DFT results

Q: What does DFT-r2SCAN give for monoclinic NiV2HfSi4 (Pm, monoclinic)?
A: The electronic DOS in a window of about ±0.2 eV centered on the Fermi energy is 0.567 states/eV per atom.

Q: What does DFT (LDA) give for rhombohedral PdRuSi4 (R-3m, rhombohedral)?
A: The electronic DOS in a window of about ±0.2 eV centered on the Fermi energy is 0.359 states/eV per atom.

Q: What does DFT-HSE06 give for monoclinic indium(I) selenide (In2Se) (C2/m, monoclinic) (+2.4% (100) biaxial strain)?
A: The electronic DOS in a window of about ±0.2 eV centered on the Fermi energy is 0.102 states/eV per atom.

Task: estimate the optB88-vdW result for tetragonal RhRb3O4 (I4/mmm, tetragonal).
Answer: electronic DOS in a window of about ±0.2 eV centered on the Fermi energy 0.533 states/eV per atom, DOS spin polarization near EF 98.99 % and maximum local spin moment 0.899 μB

Task: estimate the mBEEF result for hexagonal Sn2In3RhLa3 (P-62m, hexagonal).
Answer: electronic DOS in a window of about ±0.2 eV centered on the Fermi energy 0.433 states/eV per atom

Q: What does DFT-HSE06 give for Fe7Co (R-3m)?
A: The electronic DOS in a window of about ±0.2 eV centered on the Fermi energy is 0.391 states/eV per atom, the DOS spin polarization near EF is -49.59 % and the maximum local spin moment is 3.185 μB.

Task: estimate the DFT-PBEsol result for tetragonal Fe5ZrSc4 (P4/mmm, tetragonal) (under an applied pressure of 6 GPa).
Answer: electronic DOS in a window of about ±0.2 eV centered on the Fermi energy 1.195 states/eV per atom, G_VRH 59.62 GPa, isotropic Young's modulus in the Voigt–Reuss–Hill (VRH) scheme 158.1 GPa, c11 254.8 GPa, c12 100.6 GPa and c13 99.78 GPa

Q: What does DFT-r2SCAN give for rhombohedral In4Rh2IrBa (R-3m, rhombohedral) ((11-20)-plane biaxial strain: +4.5%, cell clamped out of plane)?
A: The electronic DOS in a window of about ±0.2 eV centered on the Fermi energy is 0.579 states/eV per atom, the strain energy is 41.52 meV per atom and the mean biaxial stress (tension positive) is 5.717 GPa.